crystal & symmetry & method & incompressibility [GPa] \\
\hline
Ho2Be2GeO7 & P-421m & r²SCAN+rVV10 & 174 \\